We ran WC on Nb2ZrTiO8 (I4/mmm) and found that its net magnetization is 0.04 μB per atom.

We ran DFT-PBE on Fe3Pd (Cmmm) and found that its net magnetization is 2.08 μB per atom.

When a (0001) slab of CrSn2 (P6422) (t_film = 12.4 Å) is calculated with DFT (LDA), the net magnetization is 0.82 μB per atom.

When a (111) film of Au (about 12 Å thick, with Ni for the outermost Au) is calculated with DFT-PBE (remark: doubtful), the net magnetization is 0.26 μB per atom.